We ran DFT (r2SCAN) on Ba2Pd4GeSb3 in #115 and found that its cell volume per atom is 24 A^3/atom.
When Nb2CuAl3 in #194 is calculated with DFT (r2SCAN), the cell volume per atom is 15 A^3/atom.